Simulation summary

formula; symmetry; case; method; remark; activation energy of diffusion at a fixed vacancy concentration [eV]
Ni2Al3; P-3m1; Fe migration by the vacancy mechanism, on Al's site, paired with a vacancy of Al; optB86b-vdW on r2SCAN geometries; the same calculation in r2SCAN missed its lab check; 0.83
intermetallic RuTi; Pm-3m; vacancy-assisted palladium migration, on Ru's site, paired with a vacancy of Ru; r2SCAN; "this method missed its lab check; an upper bound"; 3.94